Computed values

crystal  symmetry  case  method  remark  result
RuNiSi₄  No. 123  -  MACE-MPA-0 (machine-learned potential)  doubtful: it relaxed to a cell whose proportions differ from the given one's by over 8%  shear modulus (VRH average) 27.01 GPa; Young's modulus E in the Hill approximation 76.89 GPa; elastic stiffness c11 226.7 GPa; elastic stiffness c12 122.0 GPa; elastic stiffness c13 151.0 GPa; elastic stiffness c33 207.1 GPa
WMoSe₂Te₂  No. 44  uniaxially strained by +2% along [001]  PBE+D3(BJ)  -  volume 22 A^3/atom
Ti2NbN3  C2/m  -  DFT (PBE)  doubtful: it includes the strain energy of another functional's geometry  formation enthalpy -1.6 eV per atom
Pb3Si5  Pmm2  -  r2SCAN meta-GGA  -  unit-cell edge length a 4.059 Å; b 4.241 Å; lattice constant c 12.48 Å; D_calc 5.890 g/cm^3; average nearest-neighbour interatomic distance 2.503 Å; shortest Si–neighbor distance in the first coordination shell 2.397 Å
In₂Ga₂Se₃Te  No. 156  [112̄0]–[0001] shear strain: +1.2%  HSE06 hybrid DFT  -  computed minimum vertical band gap 0.598 eV
Al₂BN₃  No. 156  -  PET-OMat-S (machine-learned potential)  -  volume 9 A^3/atom
In5GaTe2Se4  -  sheet, -1.5% biaxial strain in its plane  DFT (PBEsol)  -  computed E_gap 1.1 eV
SbOBr  -  isolated sheet  DFT (PBE)  -  valence band maximum below the vacuum level 6.4 eV
TiSiC₂  No. 186  -  r2SCAN meta-GGA  -  volume 12 A^3/atom
TiTaSi₄  No. 11  under biaxial strain of +0.5% in the (001) plane  PET-OMAD-S (machine-learned potential)  -  strain-induced change in total energy 0.493 meV per atom; mean biaxial stress (tension positive) 1.106 GPa
ordered In₀.₇₅Ga₀.₂₅As  No. 25  -  MACE-MPA-0 (machine-learned potential)  -  volume 28 A^3/atom
ZrSi₂O₆  No. 21  in the GeSi₂O₆ lattice  DFT-LDA  -  effective mass of electrons 0.72 m0
ordered Sn₀.₁₂₅Si₀.₈₇₅  No. 215  under biaxial strain of +1% in the (001) plane  HSE06 hybrid DFT  -  computed E_gap 0.7 eV
VPtTe₄  No. 164  -  DFT (PBEsol)  -  formation enthalpy -0.3 eV per atom
W₃MoS₂Se₆  No. 156  uniaxially strained by -1.2% along [112̄0]  PBE+D3(BJ)  -  avg. transverse strain ε_T 0.203 %
Ni4N  P-43m  +1% biaxial strain in the (001) plane  PET-MAD-S 1.6 (machine-learned potential)  -  volume 10 A^3/atom
Ag₂PbSiS₄  No. 12  -  r2SCAN meta-GGA  doubtful: it includes the strain energy of another functional's geometry  formation enthalpy -0.3 eV per atom
Ba₂SbNbO₆  No. 123  -  DFT (PBEsol)  doubtful  electronic DOS in a window of about ±0.2 eV centered on the Fermi energy 0.164 states/eV per atom
PbCdTe₂  No. 156  under an applied pressure of 1.5 GPa  DFT-LDA  -  volume 36 A^3/atom
VO₂(R)  -  -  HSE06 hybrid DFT  -  largest on-site spin moment 0.838 Bohr magnetons
Ca₂SnPI₃  No. 123  -  PET-OMat-S (machine-learned potential)  -  formation enthalpy -1.1 eV per atom
Cd₃S₂Se  No. 8  (100) in-plane biaxial strain of -2.25%, no out-of-plane cell relaxation  DFT (PBEsol)  -  average nearest-neighbour interatomic distance 2.506 Å; shortest Cd–neighbor distance in the first coordination shell 2.486 Å; largest Cd–ligand distance in the first coordination shell 2.596 Å
WReO₆  No. 139  -  MACE-MPA-0 (machine-learned potential)  -  total-energy difference E − E(ordered P4/mbm) 9.729 meV per atom
Hf₃Nb₂Mo₃N₈  No. 6  uniaxially strained by -1.5% along [100]  PET-OMat-S (machine-learned potential)  -  volume 11 A^3/atom